Simulation summary

At the HSE06+D3(BJ) level, 1T-hafnium(IV) telluride (P-3m1) (remark: doubtful: it includes the strain energy of another functional's geometry) shows an E_form of -0.93 eV atom⁻¹.